{"compound": "Nb2CrZn", "space_group": "#123", "method": "RPA@r²SCAN", "E_form [eV per atom]": 0.02}
{"compound": "NaCd2InSe3S", "space_group": "#8", "method": "MACE-MPA-0+D3(BJ) (machine-learned potential)", "E_form [eV per atom]": -0.72}